Computed values

crystal  symmetry  functional  remark  ΔH_mix relative to Sc2GeSe (P4/mmm) and Al2GeSe (P4/mmm) [meV atom⁻¹]
Al1 Ge1 Sc1 Se1  I-4m2  SevenNet-0 (machine-learned potential)  doubtful  10.70